Hf2ZrS4Se2 (space group P-3m1) by SevenNet-0+D3(BJ) (machine-learned potential) -> ΔHf -1.57 eV/atom
InAl₂N₂As (space group No. 156) by PET-OMAD-S (machine-learned potential) -> compression modulus 111 GPa
TiRu₂RhAl₂ (space group No. 99) by SG4 -> ΔHf -0.82 eV/atom
Ru3Ir2Ni2 (space group R-3m), +2% biaxial strain in the (10-10) plane, other dimensions held by MACE-MPA-0 (machine-learned potential) -> strain energy 19.81 meV/atom, mean biaxial stress (tension positive) 11.20 GPa
Ba₂SnOS₃ (space group No. 71) by r2SCAN meta-GGA (remark: doubtful) -> hole effective mass (harmonic mean over directions) 0.751 m0
In₄AlN₃As₂ (space group No. 8), +2% strain along the [010] axis, no transverse cell relaxation by DFT-LDA -> DOS near EF (about ±0.2 eV) 0.075 states/eV per atom
ScPtPd₂ (space group No. 123) by r2SCAN-L -> ΔHf -0.90 eV/atom
RbLiMoO₄ (space group No. 173) by DFT (PBEsol) -> ΔHf -2.18 eV/atom
Hf3Ti2S5Se5 (space group Cm), -1% biaxial strain in the (010) plane by HISS -> computed minimum direct band gap 1.038 eV
RbNaBa₂P₂ (space group No. 115) by AM05 -> computed band gap Eg 0.93 eV
Mg₂Cd₂ZnSe₅ (space group No. 1), using the Mg₂Cd₂ZnS₅ cell parameters by HSE06 hybrid DFT -> computed minimum direct band gap 2.939 eV
Sc₄CoCu₃ (space group No. 123), (001) plane strained biaxially by -3.6%, remaining dimensions unchanged by PBEsol+DMFT -> largest long-lived d-shell local moment in the paramagnetic state 0.232 μB, highest instantaneous on-site magnetic moment of the d electrons 1.395 μB, quasi-particle mass in units of the bare band mass 1.149
VPt₂S₃Se₃ (space group No. 8) by rev-vdW-DF2 -> computed band gap Eg 0.00 eV
Ti₂NbSiGe₅ (space group No. 5), pressure: 4 GPa by r2SCAN+rVV10 -> volume per atom 15.1 Å3/atom
Al2PbZrO6 (space group R3), R3 order with 23% unlike pairs by r2SCAN+rVV10 (remark: doubtful: it includes the strain energy of another functional's geometry) -> ΔHf -2.89 eV/atom
MnCo2Ni9 (space group P4/mmm), at 4 GPa by r2SCAN+rVV10 -> electron spin polarization in an energy window around EF -70.70 %, largest on-site spin moment 3.621 μB
AuAg₂In₄ (space group No. 12) by DFT (PBEsol) -> ΔHf -0.10 eV/atom
Au4Ag2Li3 (space group C2/m) by r2SCAN meta-GGA (remark: doubtful: it includes the strain energy of another functional's geometry) -> ΔHf -0.34 eV/atom
BaCuSO (space group No. 47), +0.75% axial strain in the [001] direction by vdW-DF3-opt2 -> computed band gap Eg 0.00 eV
CuHgF₅ (space group No. 12) by SevenNet-0 (machine-learned potential) -> shear modulus (VRH average) 16.51 GPa, VRH Young's modulus 43.22 GPa, Poisson's ratio νH in the Hill approximation 0.309, longitudinal sound speed in the polycrystalline material 3.192 km/s, transverse acoustic velocity vT in polycrystalline form 1.677 km/s, θD^el 228.9 K
YRu₃Si₂ (space group No. 191), (10-10) in-plane biaxial strain of +2% by optB88-vdW -> DOS near EF (about ±0.2 eV) 0.982 states/eV per atom
Pb₂Cd₂SSe₃ (space group No. 8) by DFT (PBEsol) -> hole effective mass (harmonic mean over directions) 0.424 m0
KPF₆ (space group No. 148) by evGW0@r2SCAN -> computed band gap Eg 13.13 eV
SrPdTe (space group No. 109) by PET-OMat-S (machine-learned potential) -> lowest zone-center optical phonon frequency (negative if imaginary) 41.39 cm-1